the aqueous cleavage of the Si-Ge bond of SiH(GeH3)2-GeH3 (a cluster model of SiGe) by OH⁻, 3 further explicit waters, etchant at 1 mol/L, associative path | LC-ωPBE-D3(BJ)/SMD//B3LYP-D4 (remark: this method missed its lab check; no saddle was found, so a constrained structure stands in for it) | ΔG of TS2 vs. separated reactants (Si–Ge cleavage, 25 °C) 64.9 kJ/mol
wet-etch step in which aqueous NH2OH, reacting through its O, breaks the In-O bond of In(OH)2(H2O)-OIn(OH)2(H2O) (cluster model for In2O3), 3 additional explicit water molecules, 1 M etchant, pathway in which the metal first binds the incoming group | ωB97M-V/SMD//B3LYP-D4 (remark: this method missed its lab check; in ωB97M-V/SMD it lies below a neighboring minimum, so is no barrier from that side; includes the metal's uptake of water; the metal may hold too few waters; forms with a further bridge, which can be much lower, were left out) | Gibbs free energy of the second transition state (H transfer) relative to the separated reactants at 25 °C -39.2 kJ/mol